DFT results

r2SCAN+rVV10 with HSE06 band edges gives Fm-3m Cu(100) on P-4m2 AlGaAs2(001) [zincblende (100)] (remark: this method failed a lab check: a barrier's change between two metals on one substrate) a Schottky barrier to the conduction band of 0.973 eV and a Schottky barrier to the valence band of 0.777 eV.
r2SCAN with HSE06 band edges gives NiSi2 on Si(110), with segregated Mo (remark: this method failed a lab check: a barrier's change on adding atoms) a Schottky barrier to the conduction band of 0.304 eV and a Schottky barrier to the valence band of 0.815 eV.
r2SCAN+rVV10 with HSE06 band edges gives HoHg(110) on a Ba₃MgNb₂O₉(11-20) substrate (remark: this method failed a lab check: a barrier's change between two metals on one substrate; 4f levels left out) a Schottky barrier to the conduction band of 0.108 eV and a Schottky barrier to the valence band of 4.15 eV.
r2SCAN+rVV10 with HSE06 band edges gives NiSi(001) on a Sc₂O₃(110) substrate (remark: this method failed a lab check: a barrier's change between two metals on one substrate) a Schottky barrier to the conduction band of 1.40 eV and a Schottky barrier to the valence band of 4.28 eV.
r2SCAN+rVV10 with HSE06 band edges predicts that Ni₂Si(101) on a WS₂(0001) substrate (remark: this method failed a lab check: a barrier's change between two metals on one substrate) has a Schottky barrier to the conduction band of 0.648 eV and a Schottky barrier to the valence band of 0.856 eV.
r2SCAN with HSE06 band edges gives the Si(100)/PtSi interface, with Al segregated at the interface (remark: this method failed a lab check: a barrier's change on adding atoms) a Schottky barrier to the conduction band of 0.807 eV and a Schottky barrier to the valence band of 0.312 eV.
r2SCAN+rVV10 with HSE06 band edges gives Al(110) on a CaI₂(0001) substrate (remark: this method failed a lab check: a barrier's change between two metals on one substrate) a Schottky barrier to the conduction band of 1.29 eV and a Schottky barrier to the valence band of 2.99 eV.
r2SCAN+rVV10 with HSE06 band edges gives LaMg₃(110) on a Ca₂Ge(011) substrate (remark: this method failed a lab check: a barrier's change between two metals on one substrate) a Schottky barrier to the conduction band of 0.620 eV and a Schottky barrier to the valence band of 0.0747 eV.
r2SCAN+rVV10 with HSE06 band edges gives Mo₃Si(100) on a CaMgC₂O₆(10-14) substrate (remark: this method failed a lab check: a barrier's change between two metals on one substrate) a Schottky barrier to the conduction band of 2.69 eV and a Schottky barrier to the valence band of 4.50 eV.
r2SCAN+rVV10 with HSE06 band edges gives Ag(001) on a SrO-terminated cubic perovskite-structured SrTiO₃(001) substrate a Schottky barrier to the conduction band of 1.33 eV.
r2SCAN+rVV10 with HSE06 band edges gives PdGe(111) on an AgAlSe₂(110) substrate (remark: this method failed a lab check: a barrier's change between two metals on one substrate) a Schottky barrier to the conduction band of 0.949 eV and a Schottky barrier to the valence band of 1.36 eV.
r2SCAN+rVV10 with HSE06 band edges gives NdGa₂(0001) on a BaMg₂Sb₂(0001) substrate (remark: this method failed a lab check: a barrier's change between two metals on one substrate; 4f levels left out) a Schottky barrier to the conduction band of 0.197 eV and a Schottky barrier to the valence band of 0.969 eV.
r2SCAN+rVV10 with HSE06 band edges predicts that YbSi₂(10-11) on a Sb₂S₃(100) substrate (remark: this method failed a lab check: a barrier's change between two metals on one substrate) has a Schottky barrier to the conduction band of 0.260 eV and a Schottky barrier to the valence band of 1.52 eV.
r2SCAN+rVV10 with HSE06 band edges gives TiSe₂(0001) on a CaF₂(111) substrate (remark: this method failed a lab check: a barrier's change between two metals on one substrate) a Schottky barrier to the conduction band of 5.26 eV and a Schottky barrier to the valence band of 4.24 eV.
r2SCAN+rVV10 with HSE06 band edges gives NbSb₂(001) on a BaMoO₄(001) substrate, lattice match 3 (remark: this method failed a lab check: a barrier's change between two metals on one substrate) a Schottky barrier to the conduction band of 1.05 eV and a Schottky barrier to the valence band of 4.47 eV.
r2SCAN+rVV10 with HSE06 band edges gives ML SnS in contact with Pt(100) (remark: the sheet didn't stay whole; this method failed a lab check: a barrier's change between two contacts, against spectra) a Schottky barrier to the conduction band of 0.956 eV and a Schottky barrier to the valence band of 1.18 eV.